Computed values

formula, symmetry, theory, nearest neighbours (Mn–O) [Å], nearest neighbours (Cm–O) [Å]
Mn2Cm2O7, "Fd-3m, no. 227", r2SCAN+U, 1.95, 2.19